Calculated properties

the aqueous cleavage of the Si-N bond of Si(NHSiH3)2(NH2)-NH2 (a cluster model of silicon nitride) by two HF, 3 further explicit waters, etchant at 1 mol/L, its parts already together, associative path; PBE0-D3(BJ)/SMD//B3LYP-D4 (remark: this method missed its lab check); ΔG_RC relative to isolated reactants (T = 25 °C): -15.2 kJ/mol; Gibbs free energy of the first transition state (Si-F bond formation and H transfer) relative to the separated reactants at 25 °C: 9.0 kJ/mol; free-energy difference at 25 °C (first intermediate, an adduct, minus separated reactants): -42.0 kJ/mol; ΔG‡ of TS2 (2 H transfers) measured from the separated reactants at 25 °C: -42.3 kJ/mol; relative free energy at 25 °C of the adduct formed as the second intermediate, with the sum of the isolated reactants set to zero: -71.2 kJ/mol; Gibbs free energy of TS3 (Si-N bond cleavage) relative to the separated reactants at 25 °C: -32.9 kJ/mol
missing N atom near the interface of amorphous Al₂O₃ with amorphous Si₃N₄, d = 4.1 Å from interface 2 into a-Si₃N₄, local coordination 2 × Si; HSE06 (remark: one site in one model; the glass itself may hold the carrier; its rebonding leaves an atom further out short of a bond; not converged with the cell's size; this method missed its lab check; includes rebonding); configuration-coordinate difference ΔQ between the +3 and +1 charge states: 6.0 amu^½ Å
gas-phase oxidative addition RhCp + HF → RhHCpF; ωB97M-V//ωB97X-D3(BJ) (remark: this method missed its lab check on activation energies); enthalpy barrier at 298 K with respect to the free reactants on the singlet potential energy surface: 30.7 kJ/mol
reaction Ir(C2H4)2(Cp)* → Ir(C2H4)(Cp)* + C2H4* on Ir(211); optB88-vdW//rev-vdW-DF2 (remark: the same calculation in rev-vdW-DF2 missed its lab check; an adsorbate's ring lies on the surface, and has nearly left its metal; it probably has a faster way to split; only an estimate, as no saddle converged; further bonds break past the saddle); energy barrier for the surface reaction from the adsorbed initial state: 0.33 eV
reaction Rh(EtCp)(cod)* → Rh(cyclo[CH2CH2CHCHCH2CHCHCH])(EtCp)* + H* on Rh(211) precovered with 11.2 H per nm², 1.78 nm² cell, cod: 1,5-cyclooctadiene; rev-vdW-DF2 (remark: this method missed its lab check on clean surfaces' barriers; the barrier may be too high, as the path starts above the reactants' lowest state); apparent activation barrier, referenced to the gas-phase reactant: -1.36 eV; change in transition-state energy from the clean surface, with both energies relative to the gas: 1.40 eV
V_O near the interface of amorphous Al₂O₃ deposited on monolayer MoS₂, d = 3.8 Å from interface 2 into a-Al₂O₃, local coordination 3 × Al; HSE06+D3(BJ) (remark: one site in one model; one charge is only metastable; not converged with the cell's size; this method missed its lab check; includes rebonding); vertical 0 → +1 transition level above the valence band maximum of monolayer MoS₂: 0.24 eV; E(q = +1, geometry of q = 0) − E(q = +1, relaxed geometry): 2.21 eV; configuration-coordinate difference ΔQ between the +1 and 0 charge states: 14.4 amu^½ Å
bimolecular gas-phase abstraction step Br + AlH(CH₃)₂ → Al(CH₃)₂ + HBr; r2SCAN-D4//ωB97X-D3(BJ); molar reaction enthalpy Δ_rH at T = 298 K: -24.1 kJ/mol
H-decorated V_Ga near the Al₂SiO₅/GaN(0001) interface, 3.5 Å deep in GaN, interface 1, Ga-face (0001) GaN/Al₂SiO₅; HSE06 (remark: one site in one model; a metastable level; this method missed its lab check); Fermi level position above the GaN VBM where the stable charge state changes between 0 and -1: 1.34 eV
amorphous InGaZnO₄ quenched at 3 K/ps, Ga atom (bonded to 5 O; 3.66 Å from the defect) at an O vacancy holding one H (charge -1; as H on metal; the missing O was bonded to 2 Ga and 2 Zn; nearest metals Ga at 1.6 Å, Zn at 1.7 Å, Zn at 2.0 Å, Ga at 2.5 Å and Zn at 3.4 Å); r2SCAN (remark: not checked against measurements; a learned potential made the glass; it may ionize in a larger cell; metals trap two of the electrons, and in HSE06 such forms are almost never as stable as charge +1; without the cell's charged background, about 0.2 eV higher per unit of positive charge; with the core hole its sign may differ); initial-state gallium 1s core-electron binding energy minus its mean value in the film without defects: -0.09 eV; ΔE_B(Ga 1s, initial state) with respect to the same site in the defect-free cell: -0.06 eV
Lu₂Au₂In in P4/mbm, No. 127, (111)-oriented single crystal, current in the (111) plane at 90° to [101̄], completely diffuse boundary scattering at the surfaces; RPBE + a Boltzmann size-effect model (remark: not checked against measurements; its bulk resistivity comes from a calculation that missed its lab check; the phonons aren't converged; the lattice has imaginary phonons at 295 K in one or more functionals); 295 K resistivity of a 5 nm-thick film: 76.9 micro-ohm cm; 295 K resistivity of a 10 nm-thick film: 63.5 micro-ohm cm; 295 K resistivity of a 20 nm-thick film: 56.9 micro-ohm cm
reaction Hf(HCl)Cp2(NH)Cl* → HfCp2(NH)Cl* + HCl* on Hf/N-terminated HfN(100); optB88-vdW//rev-vdW-DF2 (remark: the same calculation in rev-vdW-DF2 missed its lab check; an adsorbate's ring lies on the surface, and has nearly left its metal; the barrier may be far too high, as the path may not begin at the reactant's lowest pose; a reactant or product has no intact minimum); energy barrier for the surface reaction from the adsorbed initial state: 1.76 eV
bixbyite In2O3 in Ia-3, Zr on In's site next to interstitial O, in its lowest form at each charge; HSE06 (remark: not checked against measurements); (+/−) level relative to the valence band maximum: 2.08 eV; pressure derivative of the (+1/-1) level position above the valence-band maximum: 0 meV/GPa; pressure derivative of the (+1/-1) level depth below the conduction-band minimum: 37 meV/GPa
NH₂/H-terminated GaN(101̄0) (one NH₂ on each surface Ga, one H on each surface N), band of the symmetric N-H stretch of weakly hydrogen-bonded NH2 bonded to Ga and Hf (one mode per cell) at the reacting site after the step N-H* + HfCl4 → N-HfCl3* + HCl, slab model with a cell area of 1.0 nm²; PBEsol (remark: not checked against measurements; the product may have lower forms; rough, from few k-points); infrared intensity per cell, sum of the two in-plane polarizations: 11 km/mol
intermediate of the gas-phase reaction Ru(EtCp)(dmpd) + Si(NH2)4 → Ru(dmpd)(NH2) + Si(NH2)3(cyclo[C(CH2CH3)CHCHCHCH]), singlet, with both the old and the new bonds; second reactant: a molecular model of an amino group; surface modeled: silicon nitride; dmpd: 2,4-dimethylpentadienyl; ωB97X-D3(BJ); silicon–carbon distance for the bond that the reaction forms: 1.94 Å; Mayer bond order (MBO) of the Si–C bond created during the reaction: 0.84
Au_3/ML-MoTe₂ (ML = monolayer), prior to any reaction with the substrate; PBEsol (remark: the same calculation in r2SCAN+rVV10 missed its lab check; the flat form may be barely stable, or a saddle); energy of the heaped or upright form relative to the flat-lying form: -0.69 eV
[12̄10] symmetric tilt grain boundary with boundary plane (303̄1) in hcp Hf; LAK + Landauer transport (remark: the same calculation in r2SCAN missed its lab check); Sharvin-corrected specific resistance: 3.10 fΩ m²; mean electron reflectance: 61.0 %; Landauer conductance divided by cross-sectional area: 0.1968 ×10¹⁵ S/m²
wurtzite Al₀.₆₇Sc₀.₃₃N(0001) film sandwiched between Ti-terminated TiN(111) electrodes under short-circuit conditions, 8 cation planes thick, ordered alloy with zigzag chains of the rarer cation, rock-salt TiN strained to fit the film, abrupt single-domain model, polarized from bottom to top, with one added H atom in the layer of cation plane 4 from the bottom, one per 55 Å², neutral cell, planes counted from the interface that the polarization points away from; r2SCAN+rVV10 (remark: not checked against measurements; the electrode is strained by up to 5.6%); band shift due to the defect at cation plane 1, relative to E_F: -0.11 eV; band shift due to the defect at cation plane 2, relative to E_F: -0.36 eV; band shift due to the defect at cation plane 3, relative to E_F: -0.56 eV; band shift due to the defect at cation plane 4, relative to E_F: -0.90 eV; band shift due to the defect at cation plane 5, relative to E_F: -0.64 eV; band shift due to the defect at cation plane 6, relative to E_F: -0.47 eV
H₂* → 2 H* on silicon-terminated TaSi₂(101̄2) precovered with 11.8 silicon atoms per square nanometre, periodic surface cell of 1.53 square nanometres; rev-vdW-DF2 (remark: this method missed its lab check on clean surfaces' barriers); energy barrier for the surface reaction from the adsorbed initial state: 0.61 eV; reverse activation barrier from the separately adsorbed products: 1.71 eV; apparent activation barrier, referenced to the gas-phase reactant: 0.54 eV
wurtzite-type AlN with beryllium substituted on 4.17% and titanium on 4.17% of the cation sites, σ = 0, single SQS configuration, Al₄₄Be₂Ti₂N₄₈; HSE06 (remark: the same calculation in r2SCAN+rVV10 missed its lab check); kt2 (electromechanical coupling): 7.2 %
diamond-cubic Ge, Al–N defect pair (Al_Ge–N_Ge), at the experimental lattice constants, -1 charge state, spin-1/2, near-Cs symmetry; r2SCAN on HSE06 geometries (remark: this charge is never the stable one); total spin-up minus spin-down population of the Al atoms: 0.01 electrons; total spin-up minus spin-down population of the Ge atoms: 0.85 electrons; total spin-up minus spin-down population of the N atoms: 0.14 electrons
amorphous mixed oxide of indium, gallium and zinc in the atomic proportions 1:1:2, O atom (neighbours Ga at 1.82 Å (which has 4 O), Ga at 1.86 Å (4 O), Zn at 2.03 Å (4 O)), sample 5, generated by quenching, no defect introduced, smeared by 1 eV, energy axis anchored to the peak position measured for ZnO; r2SCAN with half a core hole (remark: such values missed their lab check; a learned potential made the glass); photon energy at which the O K-edge absorption cross section first reaches 0.25 Mb: 532.98 eV; center of gravity of the O K-edge absorption from 528 to 548 eV: 538.95 eV; energy of the 1st of 2 peaks in the oxygen K-edge X-ray absorption spectrum: 537.2 eV; E_peak (O K-edge XAS, 2nd of 2 peaks): 546.2 eV
hydrogen interstitial close to the amorphous Y₂O₃/amorphous SiO₂ interface, distance to interface 1 = 3.9 Å, in a-SiO₂, CN(O) = 1 at q = +1, CN(Si) = 1 at q = -1; HSE06 (remark: one site in one model); total spin magnetization in charge state +1: 0.00 μB; nearest-neighbour distance of the H atom (H–O), q = +1: 1.009 Å; IAO atomic charge of H for the defect in charge state +1: 0.43 e
amorphous Ga-Zn-O with Ga:Zn = 5:1, O atom (bonded to 3 Ga; 3.99 Å from the defect) at an O vacancy (charge 0; the missing O was bonded to 3 Ga and 1 Zn; nearest metals Ga at 1.6 Å, Ga at 1.8 Å, Ga at 2.1 Å, Zn at 2.7 Å and Ga at 3.5 Å); HSE06 on r2SCAN geometries (remark: such values missed their lab check; a learned potential made the glass); ¹⁷O quadrupolar coupling constant C_Q: 4.65 MHz
wurtzite AlN in P63mc, Mg on Al's site next to a vacancy of Al, charge -1, spin 3/2, about Cs symmetry, nucleus: Al with 4 N at 1.83 to 1.90 Å, 1.83 Å from the atom with the most spin, mean of 2 alike; DD-PBE0 on HSE06 geometries (remark: the isotropic part lacks core polarization); isotropic component of the aluminum-27 hyperfine interaction: -9.19 MHz; ²⁷Al dipolar hyperfine coupling b (A_∥ = a_iso + 2b): 0.52 MHz